Within r2SCAN, a neutral C interstitial in Ag7Sn (space group Fm-3m) (32-atom cell) is found to have a density of states within about 0.4 eV of the Fermi level of 0.252 states/eV per atom.
Neutral antisite Cu on the Pt sublattice (next to 8 Al, 1 Cu and 2 Pt) in Pt-Cu-Al compound Pt4Cu2Al9 (space group P-1, No. 2) (30 atoms per supercell) was studied in OFR2, where its density of states within about 0.4 eV of the Fermi level equals 0.216 states/eV per atom.
Within r2SCAN+rVV10, Ca replacing Hf (13-fold site) in hafnium telluride Hf5Te4 (space group I4/m, No. 87) (substitution level 1/15) is found to have a density of states within about 0.4 eV of the Fermi level of 0.589 states/eV per atom.
Within LDA, Ta replacing vanadium (next to 3 N) in C3 Ga2 N3 V8 (space group P-3m1, No. 164) (12.5% Ta doping) is found to have a density of states within about 0.4 eV of the Fermi level of 0.540 states/eV per atom.